When the band of the bend of OH bonded to Zr (mixed with the motion of the slab's own bonds; torsion of OH bonded to Si; one mode per cell) at the reacting site before the step Zr-O-H* + HfCl4 → Zr-O-HfCl3* + HCl (earlier: ZrCl4 binds at O-H and loses Cl as HCl, then H2O replaces the grafted group's Cl with OH, releasing HCl (three times)) on α-cristobalite SiO2(101) with 4.9 single silanols per nm² (1.6 nm² cell) is calculated with GGA-PBEsol (remark: not checked against measurements; less sure, as it couples to atoms that were held), the infrared intensity (per cell, field normal to the surface) is 1.2 km/mol.